LAK + Landauer transport gives asymmetric high-angle Σ27 GB in fcc Ir (35.4°) with (1 -4 1) and (-11 -4 5) terminating planes and interstitial C (site ranked 105 of 148 by stability with a machine-learned interatomic potential (1 = most stable), 1.06 solute atoms/nm²) (remark: the same calculation in r2SCAN missed its lab check on pure metals' clean boundaries) a change in specific resistance relative to the clean grain boundary of 0.066 fΩ m², a resistance–area product (RA) of 0.715 fΩ m², a mean electron reflectivity seen from the (1 -4 1) grain of 59.3 %, a mean electron reflectivity seen from the (-11 -4 5) grain of 58.5 % and a conductance per area from the Landauer formula of 0.8235 ×10¹⁵ S/m².

G0W0@ωB97X-D3(BJ)//ωB97X-D3(BJ) predicts that gaseous CoCp(py) (name: (cyclopentadienyl)(pyridine)cobalt) (remark: not checked against measurements) has an E_B of occupied level 13 (numbered from the HOMO, degenerate levels grouped) of 11.7 eV, an E_B of occupied level 14 (numbered from the HOMO, degenerate levels grouped) of 11.8 eV, an E_B of occupied level 15 (numbered from the HOMO, degenerate levels grouped) of 12.0 eV, an E_B of occupied level 16 (numbered from the HOMO, degenerate levels grouped) of 12.4 eV, an E_B of occupied level 17 (numbered from the HOMO, degenerate levels grouped) of 12.6 eV and an E_B of occupied level 18 (numbered from the HOMO, degenerate levels grouped) of 12.7 eV.

HSE06 ΔSCF on r2SCAN geometries gives Cl on O's site next to N on O's site in Cu2O (space group Pn-3m) (charge 0, atom: Cl with 4 Cu at 2.14 to 2.80 Å, part of the defect) (remark: such values missed their lab check, which had only other elements) a ΔE_B(Cl 2p) relative to Cl_O (q = +1) of -1.52 eV.

HSE06 on r2SCAN geometries gives an O atom (bonded to 2 Ga and 2 Zn; 3.93 Å from the defect) at an O vacancy (charge 0; the missing O was bonded to 1 Ga and 2 Zn; nearest metals Zn at 1.3 Å, Ga at 1.6 Å, Zn at 1.7 Å, Zn at 3.4 Å and Ga at 3.5 Å) in gallium zinc oxide (amorphous, 1 Ga per 2 Zn) (remark: such values missed their lab check; a learned potential made the glass) a ¹⁷O C_Q of -4.20 MHz.

PBEsol ΔSCF on r2SCAN+rVV10 geometries predicts that a C atom (bonded to H, O and 2 C) of intact adsorbed AlMe2(OiPr) on siloxane-terminated α-quartz SiO2(0001) surface (adsorbate coverage of 0.70 per nm²) (remark: its lab check passed, but had no case like this) has a C 1s binding energy (referenced to the vacuum level of the adsorbate-free surface, calibrated to one measured line) of 292.24 eV.

HSE gives v(O)–La(Zr) in HfZrO4 (space group Pc, #7) (polar orthorhombic phase, Hf and Zr in alternate (001) planes, charge 0, spin 1/2, on the O site with 1 Hf and 2 Zr at a mean 2.11 Å, about C1 symmetry, nucleus: La with 7 O at 2.30 to 2.81 Å, part of the defect, 3.71 Å from the atom with the most spin) (remark: the isotropic part lacks core polarization) a ¹³⁹La A-tensor principal component (smallest in magnitude) of 333 MHz, an intermediate-magnitude principal value of the HFC tensor A(¹³⁹La) of 336 MHz and an eigenvalue of the ¹³⁹La hyperfine interaction tensor with the largest absolute value of 463 MHz.

r²SCAN gives GB diffusion of Ti in the Σ5 (310)[001] symmetric tilt GB of fcc Al (remark: this method missed its lab check) a diffusion barrier of the Ti_AlV_Al pair along [001] of 1.23 eV, an energy barrier for Ti interstitial or interstitialcy migration along [001] of 1.09 eV and an energy barrier for Ti interstitial or interstitialcy migration along [1-30] of 1.43 eV.

HSE gives P on C's site next to Sc on Si's site in 4H-SiC (space group P63mc) (in its lowest form at each charge) (remark: not checked against measurements) a formation enthalpy change ΔH_f of the defect (q = +1, E_F = E_VBM) at -1.5% hydrostatic volumetric strain of 428 meV, a formation enthalpy change ΔH_f of the defect (q = +1, E_F = E_VBM) at +1.5% hydrostatic volumetric strain of -418 meV, a change in defect formation energy at -2% biaxial strain in the (001) plane for charge state +1, with the Fermi level at the VBM of 1360 meV, a change in defect formation energy at +2% biaxial strain in the (001) plane for charge state +1, with the Fermi level at the VBM of -1149 meV, a change in defect formation energy at -1% strain under uniaxial stress along [100] for charge state +1, most favorable orientation, Fermi level at the VBM of 308 meV and a change in defect formation energy at +1% strain under uniaxial stress along [100] for charge state +1, most favorable orientation, Fermi level at the VBM of -223 meV.

HSE gives Cr(i)–In(Si) in diamond cubic Si (charge 0, spin 5/2, about C3v symmetry, nucleus: In with 4 Si at 2.45 to 2.60 Å and 1 Cr at 2.64 Å, part of the defect, 2.64 Å from the atom with the most spin) (remark: rough, as it's sensitive to the k-mesh; the isotropic part lacks core polarization) an indium-115 isotropic HFC constant of -21.4 MHz and an axial hyperfine parameter b for indium-115 (with A∥ = a + 2b) of -2.44 MHz.

harmonic transition-state theory on optB88-vdW//rev-vdW-DF2 predicts that the reaction Me-amd* → CH3NC(CH3)NCH2* + H* on Al-terminated Ni2Al3(10-11) (Me-amd: N,N'-dimethylacetamidinate) (remark: the same calculation in rev-vdW-DF2 missed its lab check on barriers) has a log10 of the rate constant of the forward reaction in s⁻¹ at 200 °C of 0.9, a log10 of the rate constant of the forward reaction in s⁻¹ at 300 °C of 2.7, a log10 of the rate constant of the forward reaction in s⁻¹ at 400 °C of 4.0 and a lg(k_rev/s⁻¹) at 300 °C, site-normalised, unit coverages of -0.4.

RPBE gives diffusion of the Cu vacancy along the coincidence interface of Al-terminated θ-CuAl2(001) with N-terminated WC-type TaN(0001) (coincidence-site match of 3:15 surface cells, θ = 15°, TaN strain 0.1%, -3.7%) (remark: the same calculation in r2SCAN missed its lab check; an idealized interface; may depend on the cell's width) a diffusion barrier along [010] of 0.80 eV, a diffusion barrier along [-100] of 0.80 eV, a migration barrier along the easiest direction, referenced to bulk of 0.14 eV and a migration barrier in the easiest direction minus the bulk's, plus the segregation energy of -0.41 eV.

r2SCAN+rVV10 gives the band of the antisymmetric N-H stretch of NH2 bonded to Hf (3 modes per cell) at the reacting site after the step N-HfCl(NH2)2* + NH3 → N-Hf(NH2)3* + HCl (earlier: HfCl4 binds at N-H and loses Cl as HCl, then NH3 replaces the grafted group's Cl with NH2, releasing HCl (twice)) on β-Si3N4(0001) functionalized with NH2 at 6.0/nm² and NH at 6.0/nm² (1.5 nm² surface cell) (remark: such values missed their lab check in r2SCAN+rVV10; the product may have lower forms) a lowest harmonic frequency in the band of 3553 1/cm and a harmonic frequency ω of the band's highest-frequency mode of 3574 1/cm.